DFT results

Crystal & Space group & Method & Remark & Formation energy referenced to the P6/mmm phases of CaZn$_{5}$ and CaCu$_{5}$ [meV atom⁻¹] \\
\hline
CaZn3Cu2 & P6/mmm & vdW-DF-cx & doubtful & -38.27 \\